First-principles data

Task: estimate the DFT (r2SCAN) result for a (100)-oriented surface of tetragonal BaCaPb (space group P4/nmm, tetragonal) (film 10.5 angstroms in thickness).
Answer: ionisation energy 2.64 eV

Task: estimate the DFT-PBEsol result for monoclinic LaScPd$_{10}$Ge$_{4}$ (space group C2/m, monoclinic).
Answer: theoretical band-gap energy 0.00 eV

Q: What does vdW-DF give for the point defect Ga$_{Zn}$ (next to 1 Se and 3 Te) in orthorhombic ordered Hg$_{0.25}$Zn$_{0.75}$Se$_{0.25}$Te$_{0.75}$ (space group Amm2, orthorhombic) (1 out of 12) (remark: doubtful: it includes the strain energy of another functional's geometry)?
A: The substitutional energy is 0.47 eV.

Q: What does HSEsol give for a (100)-oriented surface of tetragonal SrMg$_{2}$InGe (space group I4mm, tetragonal) (film 9.1 angstroms in thickness)?
A: The work function Φ is 3.39 eV.

Q: What does LC-ωPBE give for the point defect Hf$_{Ca}$ (site 1 of 3) in monoclinic Ca$_{6}$Si$_{2}$O (space group P2$_{1}$/c, monoclinic) (1 out of 24) (remark: doubtful)?
A: The theoretical widest DOS gap near the Fermi level E$_{F}$ is 4.264 eV and the theoretical occupied-unoccupied gap is 4.264 eV.

Q: What does DFT (r2SCAN) give for a (110)-oriented surface of tetragonal Ta$_{2}$WCu (space group P4/mmm, tetragonal) (film 6.9 angstroms in thickness)?
A: The surface energy per unit area is 2.66 J m-2.

Task: estimate the HSE12s result for the (110) surface of Hf4ZrC5 (space group I4/mmm) (9.2 Å film).
Answer: electronic density of states near the Fermi level (within about 0.2 eV) 0.101 states/eV per atom

Q: What does HSE03+SOC give for a (10$\bar{1}$0)-oriented surface of trigonal Ta$_{2}$Mo$_{2}$CN (space group P$\bar{3}$m1, trigonal) (film 13.4 angstroms in thickness)?
A: The electronic density of states near the Fermi level (within about 0.2 eV) is 0.561 states/eV per atom.

Task: estimate the PBEsol+SOC result for the neutral point defect V$_{S}$ in trigonal Na$_{2}$SO$_{3}$ (space group P$\bar{3}$, trigonal) (36-atom supercell).
Answer: cell spin magnetic moment 3.999 μ_B, largest single-site spin moment (m$_{max}$) 1.027 μ_B and maximum magnitude of the site-projected orbital moment 0.002 μ_B

Task: estimate the DFT (r2SCAN) result for the (110) surface of BaYAg2 (space group P4/mmm) (10.6 Å film).
Answer: electronic density of states near the Fermi level (within about 0.2 eV) 0.941 states/eV per atom

Task: estimate the HISS result for a (11$\bar{2}$0)-oriented surface of rhombohedral Co$_{4}$ZnGa$_{3}$ (space group R$\bar{3}$m, rhombohedral) (film 10.0 angstroms in thickness).
Answer: theoretical band-gap energy 0.00 eV

Task: estimate the DFT (r2SCAN) result for P substituting for S in Pb3SSeTe (space group C2/m) (1 in 6).
Answer: substitutional energy 1.91 eV